DFT results

| Formula | System | Functional | Remark | Ground-state intrinsic atomic orbital (IAO) charge on the silicon atom [e] |
|---|---|---|---|---|
| Si(001)–SiO₂ interface model 2 | Si atom (bonded to 4 Si at 2.39 to 2.56 Å; 1.4 Å from the defect's centre; 1.0 Å into the Si from the interface) at an O vacancy (charge 0; 0.2 Å into the amorphous SiO2 from the interface) in a stack | HSE06 | one small model of the interface | -0.07 |
| SiO₂ on the polar planes of SiC (4H polytype) | Si atom (bonded to 4 O at 1.61 to 1.63 Å; 4.7 Å into the amorphous SiO2 from the interface at the C face (000-1) of 4H-SiC) in a stack | HSE06 | one small model of the interface | 1.85 |
| Al-doped HfO2/SiO2 on Si(001) | Si atom (bonded to 1 O at 1.64 Å and 3 Si at 2.35 to 2.39 Å; 0.6 Å into the Si from the Si/SiO2 interface at the channel's upper face) in a stack | HSE06 | one small model of the interface | 0.59 |